Simulation summary

formula & case & theory & remark & preferred charge state in the p-type limit (Fermi level at the GaN VBM) [e] & thermodynamically stable charge state at E_F = E_CBM in GaN [e] \\
\hline
O interstitial at SiO2/polar GaN interfaces & 0.2 Å into the GaN from interface 1, the Ga face, (0001), of GaN against SiO2, bonded to 2 Ga + 1 N at charge +2, bonded to 3 Ga at charge -2 & TASK & one site in one model; shallow levels aren't counted & 0.00 & -2 \\
an O vacancy with added N near the interface of Al2O3 on GaN(0001) & 1.1 Å into the amorphous Al2O3 from interface 2, the N face, (000-1), of GaN against Al2O3 & HISS & one site in one model; shallow levels aren't counted & 1 & -1 \\
H interstitial near the interface of pseudomorphic Al0.5Ga0.5N with GaN(0001) & 2.4 Å into the Al0.5Ga0.5N from interface 1, the Ga face, (0001), of GaN against Al0.5Ga0.5N, bonded to 1 N at charge +1, bonded to 1 Al + 2 Ga at charge -1 & TASK & one site in one model; shallow levels aren't counted & 1 & -1 \\